Computed values

formula  symmetry  functional  formation energy from the elements [eV atom⁻¹]
Sc₂ZnO₄  R3m, no. 160  RPA@r2SCAN  -3.14
ordered Ta₀.₂₅Nb₀.₇₅Pt  Fmm2, no. 42  DFT-PBEsol  -0.67
lanthanum orthotantalate  Cmc2₁, no. 36  DFT-PBEsol  -3.33
Hf₅Ga₂C₃  R-3m, no. 166  DFT-HSE06  -0.92
RhCo5  P4/mmm  DFT-HSE06  -0.15
In₆N₂P₂SbAs  P1, no. 1  DFT-PBEsol  0.01
Cs₂ZnSiTe₄  I-42m, no. 121  DFT-HSE06  -0.73
Ti4CSb2P  P-3m1  PET-OMat-S (machine-learned potential)  -0.75